- Re (space group P63/mmc), Mn in solid solution: RPBE on r2SCAN geometries (remark: the same calculation in r2SCAN missed its lab check on differences between solutes) Q_vac (equilibrium, from the most stable site) 4.57 eV
- Al (space group Fm-3m), Ni in solid solution: RPBE on r2SCAN geometries (remark: the same calculation in r2SCAN missed its lab check on differences between solutes) Q_vac (equilibrium, from the most stable site) 1.41 eV